Computed values

According to r²SCAN ΔSCF on r²SCAN+rVV10 geometries, a Hf atom (in C13H17HfO; bonded to O and 10 C, and to Si of the surface) of the adsorbed product of the step Si-H* + Hf(MeCp)2Me(OMe) → Si-Hf(MeCp)2(OMe)* + CH4 on Si(100)-(2×1):H with H–Si–Si–H dimers (surface concentration Γ = 0.85 nm⁻²) (remark: its lab check passed, but had no case like this; its calibration, in a metal, may not carry over; the product may have lower forms; less sure for a transition metal in a compound) has a Hf 4f7/2 binding energy (referenced to the vacuum level of the adsorbate-free surface, calibrated to one measured line) of 20.49 eV.
At the r²SCAN ΔSCF level, an In atom (with a share of the trapped electrons; neighbours O at 2.11, 2.15 and 2.17 Å; nearest metal In at 2.71 Å; 2.01 Å from the defect) at an O vacancy holding one H (charge -1; as H on metal; the missing O was bonded to 2 In and 1 Ga; nearest metals In at 2.0 Å, In at 2.0 Å, In at 3.4 Å, In at 3.4 Å and In at 3.5 Å) in amorphous InGaO_x (In/Ga = 3/1) (remark: not checked against measurements; a learned potential made the glass; metals trap two of the electrons, and in HSE06 such forms are almost never as stable as charge +1; without the cell's charged background, about 0.2 eV higher per unit of positive charge) shows an In 3d core-level binding energy shift relative to the In average in the defect-free film of -0.13 eV.
According to r²SCAN+rVV10//rev-vdW-DF2, CH adsorbed on Ni(111) (A = 0.85 nm²) (remark: not checked against measurements) has a mean reaction energy per adsorbate for forming the adlayer from CH4(g) and H2(g), at 1.2 nm⁻² of 1.22 eV, a mean reaction energy per adsorbate for forming the adlayer from CH4(g) and H2(g), at 7.1 nm⁻² of 1.21 eV, a mean reaction energy per adsorbate for forming the adlayer from CH4(g) and H2(g), at 9.4 nm⁻² of 1.25 eV, a mean reaction energy per adsorbate for forming the adlayer from CH4(g) and H2(g), at 10.6 nm⁻² of 1.36 eV, a mean reaction energy per adsorbate for forming the adlayer from CH4(g) and H2(g), at 11.8 nm⁻² of 1.44 eV and a mean reaction energy per adsorbate for forming the adlayer from CH4(g) and H2(g), at 14.2 nm⁻² of 1.59 eV.
According to r²SCAN, the P_Si substitutional defect at the (114) symmetric [1-10]-tilt grain boundary in C11b WSi2 (lowest-energy site, one solute atom per 0.82 nm²) has a nearest Si neighbor distance of the P solute of 2.33 Å, a nearest W neighbor distance of the P solute of 2.50 Å, an atoms-in-molecules (AIM) charge of the P solute atom of -1.04 e and a Voronoi volume of the P solute of 14.4 Å^3.
At the HISS level, V_O defect in the interface region of a-HfO2 on a-SiO2 (0.3 Å into the amorphous HfO2 from interface 1, total charge 0, reaction: the O vacancy + H2 → 2 H on its cations) (remark: one path at one site in one model; the H2 is bound to the site; not checked against measurements) shows a reverse energy barrier of 1.59 eV.
At the PBEsol level, wurtzite-type AlN with boron on 16.7% of the cation sites, filling adjoining basal planes sequentially (Al40B8N48 supercell, cell shape and volume relaxed to zero stress) shows an open-circuit longitudinal sound velocity along the c axis of 11.20 km s⁻¹.
At the HSE06 level, the Ti_Hf defect in baddeleyite-type hafnium oxide (charge -1, spin 1/2, about C1 symmetry, nucleus: O with 3 Hf at 2.11 to 2.21 Å and 1 Ti at 2.19 Å, 2.19 Å from the atom with the most spin) shows a principal component of A(¹⁷O) with the smallest absolute value of -2.40 MHz, a ¹⁷O principal hyperfine coupling constant (middle by magnitude) of 3.12 MHz, a largest-magnitude principal value of the ¹⁷O hyperfine tensor of 4.02 MHz and a core-polarization contribution to the ¹⁷O isotropic hyperfine coupling constant of 0.35 MHz.
According to RPBE + Boltzmann transport, niobium tin carbide MAX phase (remark: the same calculation in r2SCAN missed its lab check) has an electron mean free path λ along a at 295 K, from the ρλ product and the phonon-limited resistivity of 7.04 nm, a λc at 295 K, electron mean free path from (ρλ)_c/ρph,c of 6.19 nm, an a-axis electron mean free path at 295 K (current-weighted average) of 7.39 nm and an electron mean free path along [001], weighted by contribution to the current, at 295 K of 6.70 nm.
According to a collision-limit estimate on PBE0-D3(BJ), the gas-phase reaction Ir(thd)(CO)2 → Ir(thd)(CO) + CO (thd: 2,2,6,6-tetramethyl-3,5-heptanedionato) (remark: not checked against measurements) has a log10 of an upper bound on the high-pressure rate constant in s⁻¹ at 200 °C of -14.9, a log10 of an upper bound on the high-pressure rate constant in s⁻¹ at 300 °C of -9.0 and a log10 of an upper bound on the high-pressure rate constant in s⁻¹ at 400 °C of -4.9.
According to ωB97X-D3(BJ), the gas-phase formation of SiH3SiH2Cl and HCl from SiH2Cl2 and SiH4 by silylation has a reaction entropy change ΔS at 298 K and a pressure of 1 bar of 16.2 J/(mol K) and a reaction zero-point energy change ΔE_ZPE of -4.1 kJ mol⁻¹.
According to r²SCAN+rVV10, polar Pca2₁ HfO2 containing Y on 6.25% of cation sites together with compensating O-site vacancies on 1.56% of O sites ((001)-oriented film at -1% biaxial strain, single Hf30Y2O63 special quasirandom structure) has a mass per unit volume of 10.274 g/cm3 and an effective frequency of the polar lattice vibrations of 315 cm⁻¹.
According to r²SCAN+rVV10, the reaction SiH2(NEt2)2 → SiH(NEt2)2* + H* (SiH2(NEt2)2 = bis(diethylamino)silane) at a full inhibitor layer of aniline (bound by aniline → C6H6N* + ½ H2; 2.0 per nm²) on clean W(110) (supercell area of 1.48 nm²) (remark: not checked against measurements) has a reaction energy with the products still adsorbed, referenced to the separated reactants of -2.56 eV.
According to r²SCAN ΔSCF on r²SCAN+rVV10 geometries, a Si atom (bonded to N and 3 C; one of 2 alike) of intact adsorbed SiMe3(NHSiMe3) on Ir(111) surface with a 1/4 ML (2×2) oxygen overlayer in fcc hollow sites (surface concentration Γ = 0.98 nm⁻²) (remark: not checked against measurements) has a core-level Si 2p3/2 binding-energy shift (relative to Si bonded to N and 3 C in gaseous SiMe3(NHSiMe3), after adding the adsorbate-free surface's work function) of -0.40 eV, an initial-state part of the Si 2p3/2 shift (relative to Si bonded to N and 3 C in gaseous SiMe3(NHSiMe3), after adding the adsorbate-free surface's work function) of 0.97 eV and a final-state (screening) part of the Si 2p3/2 shift (relative to Si bonded to N and 3 C in gaseous SiMe3(NHSiMe3), after adding the adsorbate-free surface's work function) of -1.37 eV.
At the ωB97X-D3(BJ) level, gaseous B(SiH3)Cl2 (name: dichloro(silyl)borane) shows a ZPE of 0.854 eV and a highest harmonic vibrational frequency of 2263 cm⁻¹.
According to PBEsol + Landauer transport, the bcc Mo(110)/C (12.5 atoms/nm²)/bcc Mo(110) interface (bottom-up layer sequence, 0° between close-packed rows) (remark: the same calculation in r2SCAN missed its lab check on sharp joins of pure metals; an idealized interface; a lower structure may exist) has a resistance-area product of 1.29 fΩ m², an average probability of electron reflection of 60.6 % and a Landauer conductance per unit cross-sectional area of 0.4708 ×10¹⁵ S/m².
At the r²SCAN level, the V_O defect in sinoite (disilicon dinitride oxide) (total spin moment of 1 μB in the +1 charge state and 0 μB in the 0 charge state) (remark: one charge is never the lowest (negative U); such barriers missed their lab check, and real ones can be far lower) shows a classical e⁻ capture barrier (CCD curve crossing, q_initial = +1) of 1.75 eV.